| Compound | Symmetry | Functional | Formation energy per atom [eV/atom] |
|---|---|---|---|
| Hf3Pb | I4/mmm, tetragonal | r²SCAN | -0.08 |
| Sr8Ta15PO48 | P1 | HSEsol | -3.14 |
| In4AsP3 | Amm2 | r²SCAN+rVV10 | -0.35 |
| HfFeAl | Cmcm, orthorhombic | r²SCAN | -0.38 |
| ZnCo3Fe8O16 | P1, triclinic | r²SCAN | -1.58 |
| CdAlSbSe | R3m, rhombohedral | r²SCAN+rVV10 | -0.51 |
| BiSc5Te4 | Immm, orthorhombic | r²SCAN | -1.19 |
| Mg8NiAl15O32 | R-3m, rhombohedral | r²SCAN | -3.13 |
| Hg4TeSe3 | I-42m, tetragonal | r²SCANh | -0.27 |
| B19 MoIr | Pmma, orthorhombic | r²SCAN | -0.34 |
| Lu6Cu23 | Fm-3m, cubic | r²SCAN | -0.20 |
| Ca16Al24Cr3TeO64 | I-4, tetragonal | r²SCAN | -3.09 |
| Ca2Sn3O8 | C2/m, monoclinic | r²SCAN | -2.34 |
| BaCo4O8 | R-3m, rhombohedral | HSE | -1.46 |
| Cs2AuBr5 | P4/mmm, tetragonal | r²SCAN+rVV10 | -1.14 |
| La3Sb2Te | Immm | GGA-PBEsol | -1.41 |